[r2SCAN+rVV10] polar Pca2₁ Hf0.5Zr0.5O2 with anion-site N at 3.12% and charge-compensating O vacancies at 1.56% of the O sites, epitaxially strained to the (111) plane of the polar phase at 0% biaxial strain, in its own lowest-energy orientation, single Hf16Zr16O61N2 SQS: mean Bader net atomic charge on hafnium = 2.72 e, mean Bader net atomic charge on zirconium = 2.67 e, mean Bader net atomic charge on oxygen = -1.36 e, mean Bader net atomic charge on nitrogen = -1.71 e
[r2SCAN+rVV10] orthorhombic Pbcn (No. 60) HfO2 with an uncompensated O-vacancy fraction of 1.56% of the O sites, Hf32O63 supercell in its lowest-energy orientation, clamped to the 0% biaxially strained (001) plane of the polar phase: mean Bader net atomic charge on hafnium = 2.70 e, mean Bader net atomic charge on oxygen = -1.37 e
[r2SCAN+rVV10] polar orthorhombic (Pca21) Hf0.5Zr0.5O2 with Ce on 12.5% of the cation sites, (001) film at -2% biaxial strain, one quasi-random Hf14Zr14Ce4O64 cell: mean Bader net atomic charge on hafnium = 2.73 e
[r2SCAN+rVV10] lanthanum-doped monoclinic Hf0.5Zr0.5O2, S.G. P21/c, 6.25% cation-site doping, O-site vacancies 1.56% compensating and 3.12% uncompensated, cell and ions relaxed to zero stress, single Hf15Zr15La2O61 SQS cell: mean Bader net atomic charge on hafnium = 2.65 e, mean Bader net atomic charge on oxygen = -1.35 e